* Ge, carbon interstitial, expt. lattice, q = 0, sym. Cs: RPBE (remark: the ground state's spin is unsure) shortest C–Ge bond length at the defect (64-site supercell, single k-point) 1.860 angstrom